Calculated properties

MACE-MPA-0 (machine-learned potential) run on BaFe₂PBi (I4mm) finished: bulk modulus = 63 GPa